{"formula": "orthorhombic Ba3In2Si2", "sg": "Immm", "xc": "r²SCAN", "states at the Fermi level per eV per atom of its element (Ba 5d)": 0.52, "states at the Fermi level per eV per atom of its element (In 5s)": 0.036, "states at the Fermi level per eV per atom of its element (In 5p)": 0.27, "states at the Fermi level per eV per atom of its element (Si 3p)": 0.19}
{"formula": "Sc6Pt5Zn", "sg": "Immm", "xc": "r²SCAN", "states at the Fermi level per eV per atom of its element (Sc 3d)": 0.58, "states at the Fermi level per eV per atom of its element (Pt 5d)": 0.23, "states at the Fermi level per eV per atom of its element (Zn 3d)": 0.014}